Simulation summary

We ran PBEsol on PbSi5N8 (F-43m) and found that its lowest optical phonon frequency at Γ (imaginary shown as negative) is 176.4 1/cm, its mean high-frequency relative permittivity is 6.363, its static refractive index n(0) averaged over directions is 2.522 and its double refraction (ne − no) is 0.000. We ran LDA on Ge4S2SeTe (Pm) (+2% uniaxial strain along [100]) and found that its calculated min. direct gap is 0.798 eV. When Al3Sn (Pm-3n) is calculated with PBE, the volume per atom is 20.3 Å^3/atom. When cubic perovskite BaCrO3 (Pm-3m) is calculated with PBE (remark: not the ground state), the volume per atom is 12.5 Å^3/atom. We ran TPSS on Ag2O3 (Pn-3m) and found that its electronic density of states near the Fermi level (within about 0.2 eV) is 0.762 states/eV per atom. When InGa2Al3N6 (Cm) is calculated with r²SCAN, the formation energy from the elements is -1.00 eV/atom. We ran PBEsol on fluorite-type CoSi2 (Fm-3m) and found that its bulk modulus K is 195 GPa. In the lab, CoSi2 (Fm-3m) shows a bulk modulus of 158 GPa (298 K, 660 Å film on Si(100), from fitted C11 and C12, Brillouin scattering). When BiSbTe3 (Cm) (Cm configuration, 48% heteroatomic pairs) is calculated with PBE+D3(BJ), the energy difference ΔE with respect to the Cm arrangement having 41% dissimilar-atom pairs is 1.211 meV atom⁻¹. When Ca4AsSbO (I4mm) is calculated with HSE06@PBE, the calculated band gap is 1.97 eV. We ran PET-OMat-S (machine-learned potential) on Ta3MoC4 (Pm-3m) and found that its lowest optical phonon frequency at Γ (imaginary shown as negative) is 65.38 1/cm. We ran PBEsol on a sheet of ordered MoS0.5Se1.5 (εxx = +3%, other strain components zero, x ∥ shortest lattice vector) and found that its calculated band gap is 1.45 eV. We ran PBE on Cu2ClBr (P3m1) (+1.6% biaxial strain in the (0001) plane, other dimensions held) and found that its electron band mass is 0.17 m₀. When CeIrSi3 (I4mm) is calculated with PBE, the maximum local spin moment is 0.420 Bohr magnetons. We ran r2SCAN+D3(BJ) on ordered W0.25Mo0.75S2 (Imm2) (-2% uniaxial deformation along [001]) and found that its volume per atom is 17.7 Å^3/atom. When NbC (P63mc) is calculated with PBEsol, the formation energy from the elements is -0.05 eV/atom. As measured, NbC (fcc, Fm-3m) has a formation enthalpy of -139.8 kJ/mol (298 K). When Ba3ZrTi2O9 (Cmm2) (biaxial ε∥ = -0.8%, (100) plane) is calculated with r²SCAN, the lattice parameter a is 5.745 Å, the b-axis length is 17.02 Å, the c-axis length is 4.138 Å, the mass density is 6.096 g/cc, the mean nearest-neighbour distance is 2.112 Å and the d_min(Zr–first shell) is 2.056 Å. When Mn3Fe3Ga2 (C2/m) (biaxial ε∥ = +1.6%, (010) plane) is calculated with PBEsol, the magnetic moment per atom is 1.23 Bohr magnetons per atom. When KInSn (F-43m) is calculated with PBEsol, the longitudinal wave speed cL in a polycrystal is 3.144 km s⁻¹, the transverse acoustic velocity vT in polycrystalline form is 1.782 km s⁻¹ and the Debye temperature (elastic) is 184.6 K. When ordered Ga1.5Al1.5Sb1.5As0.5Bi (Cm) (under 3 GPa) is calculated with PBE, the calculated band gap is 0.28 eV. We ran LDA on ZrCl4 (P2/c) (-1.5% uniaxial strain along [010]) (remark: doubtful) and found that its electron band mass is 3.17 m₀. We ran PET-MAD-S 1.6 (machine-learned potential) on TiTaNb2N4 (P3m1) and found that its lowest optical phonon frequency at Γ (imaginary shown as negative) is 104.3 1/cm. We ran GFN1-xTB (tight binding) on HfTiZr2S8 (C222) (+3% biaxial strain in the (100) plane) (remark: doubtful) and found that its electron band mass is 4.57 m₀. We ran PBEsol on ordered GeS0.5Te0.5 (Cm) (under 2 GPa) and found that its calculated band gap is 0.16 eV. We ran PBEsol on Na3NbS4 (P-43m) and found that its electron band mass is 2.37 m₀.